DFT results

| Formula | Space group | System | Method | Mean distance to the nearest neighbour [Å] | Distance between the film's outermost nuclei [Å] | Shortest distance between two atoms [Å] |
|---|---|---|---|---|---|---|
| ordered Zr$_{0.5}$Ti$_{0.5}$Si(100) surface | Pmn2$_1$ | thickness t = 7.4 Å | DFT (PBEsol) | 2.487 | 5.701 | 2.372 |